DFT results

r²SCAN+rVV10 predicts that Pb3CaI2Br6 in C2/m, #12 has an average partial charge on calcium by Bader partitioning of 1.57 e, an average partial charge on lead by Bader partitioning of 1.15 e, an average partial charge on iodine by Bader partitioning of -0.49 e and an average partial charge on bromine by Bader partitioning of -0.67 e.
r2SCAN gives Pd3Ni2Nb in Cmmm, #65 a Nb 4d orbital occupancy per atom of 4.1, a Nb 4d-band center vs. E_F (occupied states) of -3.38 eV, a Ni 3d orbital occupancy per atom of 8.9, a Ni 3d-band center vs. E_F (occupied states) of -1.50 eV, a Pd 4d orbital occupancy per atom of 9.2 and a Pd 4d-band center vs. E_F (occupied states) of -3.63 eV.
r²SCAN+rVV10 predicts that Ge2TeS2 in Cc, #9 has a rate of change of the band gap with pressure of -597 meV/GPa, a calculated ∂E_g/∂(ln V) of 2.91 eV, a calculated V(∂E_g^dir/∂V) of 1.63 eV and a bulk modulus (K) of 4.9 GPa.
r2SCAN gives ZnAu2La6 in Immm, #71 a La 5d orbital occupancy per atom of 2.3, a La 5d-band center vs. E_F (occupied states) of -1.34 eV, a La 4f orbital occupancy per atom of 0.1, a La 4f-band center vs. E_F (occupied states) of -1.27 eV, an Au 5d orbital occupancy per atom of 9.5 and an Au 5d-band center vs. E_F (occupied states) of -5.16 eV.
r2SCAN predicts that Ca2RhPdN in P4/mmm has a heat of formation of -0.68 eV atom⁻¹.
r2SCAN gives cubic double perovskite ReCaBa2O6 a position of the highest-frequency peak in the oxygen NQR spectrum of 0.223 MHz.
r²SCAN+U gives Pr4V5Si4O22 in P-1 a B/G ratio of 2.05, a longitudinal sound velocity of 7.28 km/s, a transverse speed of sound of 3.96 km/s, a mean sound speed of 4.42 km/s, a Debye temp. of 578 K and a minimum phonon thermal conductivity of 1.6 W m⁻¹ K⁻¹.
HSE06 gives BeRb2Br4 in P2_1/m, #11 a calculated minimum direct energy gap of 5.72 eV and a calculated band gap including spin-orbit coupling of 5.65 eV.
r²SCAN+rVV10 gives Bi4Ca2Sb in I4/mmm, #139 a Bi 6s orbital occupancy per atom of 1.9, a Bi 6s-band center vs. E_F (occupied states) of -10.87 eV, a Bi 6p orbital occupancy per atom of 3.6, a Bi 6p-band center vs. E_F (occupied states) of -2.52 eV, a Sb 5s orbital occupancy per atom of 1.9 and a Sb 5s-band center vs. E_F (occupied states) of -9.10 eV.
HSE06 gives VNb2Se4 in C2/m, #12 a calculated VBM–CBM gap of 0.00 eV.
r2SCAN gives CrGaBiO6 in P4_2nm, #102 a mean Bader basin volume V_Bader of Bi of 12.5 Å³, a mean Bader basin volume V_Bader of Ga of 7.0 Å³, a mean Bader basin volume V_Bader of Cr of 6.8 Å³ and a mean Bader basin volume V_Bader of O of 12.0 Å³.
r2SCAN predicts that CaB2S4 in P2_1/c, #14 has a principal EFG component V_zz at the Ca site of -1.26 ×10²¹ V/m², an electric field gradient asymmetry η at the calcium nucleus of 0.22, a magnitude of e²qQ/h at the Ca site of 1.24 MHz and a position of the highest-frequency peak in the calcium NQR spectrum of 0.264 MHz.